First-principles data

| crystal | space group | system | functional | maximum first-shell bond length around iron [Å] | strain perpendicular to the (001) plane [%] |
|---|---|---|---|---|---|
| MnFeB2 | Amm2 | (001) in-plane biaxial strain of +1.5% | DFT (r2SCAN) | 2.206 | -0.630 |